First-principles data

DFT-HSE06 run on K₃BSe₃ (P6₃/m, #176) finished: ΔHf = -0.97 eV/atom
DFT-r2SCAN run on DyFeSi₃ (I4mm, #107) finished: ΔHf = -0.50 eV/atom
DFT-r2SCAN run on BeSiO₃ (Ibam, #72) finished: ΔHf = -2.99 eV/atom
DFT-HSE06 run on melilite-type La₂Be₂GeO₇ finished: ΔHf = -2.97 eV/atom
DFT-r2SCAN run on Y2SnS4 (R-3m) finished: ΔHf = -1.74 eV/atom
DFT-r2SCAN run on Zr₃TaC₄ (Cmmm, #65) finished: ΔHf = -0.96 eV/atom
HSE06+D3 run on CuBeAuSnTe₄ (I-4, #82) finished: ΔHf = -0.19 eV/atom
DFT-r2SCAN run on TiTaO₄ (P2/c, #13) finished: ΔHf = -3.14 eV/atom
DFT-r2SCAN run on ZnSi2O5 (Pnnm) finished: ΔHf = -2.43 eV/atom
DFT-r2SCAN run on ScAl20N19 (P3m1) finished: ΔHf = -1.53 eV/atom
r2SCAN+U run on rhombohedral LaCuO₃ finished: ΔHf = -2.27 eV/atom
DFT-HSE06 run on SiC (Pm-3n, #223) finished: ΔHf = -0.03 eV/atom; vs lab value: SiC (3C, F-43m): formation enthalpy = -62.7 kJ/mol (298 K)
r2SCAN+rVV10 run on Rb3Tl4Br7 (Cmmm) finished: ΔHf = -1.40 eV/atom
DFT-r2SCAN run on CaMg₃Co₂H₁₂ (P-4m2, #115) finished: ΔHf = -0.31 eV/atom
DFT-r2SCAN run on Sr₄Ag₂HgCd₃V₆O₂₄ (C2/c, #15) finished: ΔHf = -2.36 eV/atom
DFT-r2SCAN run on TbScGeSiH2 (Amm2) finished: ΔHf = -0.71 eV/atom